DFT results

Formula  Case  Functional  Remark  Reaction energy E_rxn, non-interacting separate adsorbates [eV]
decomposition of adsorbed MoI to Mo and I adatoms on Mo(110) precovered with 8.0 × 10¹⁴ O atoms/cm²  slab cell with a surface area of 1.12 nm²  RPBE//rev-vdW-DF2  this method puts whole depositions too far uphill; the layer rearranges into a higher form than its reference, and a lower one may exist  0.54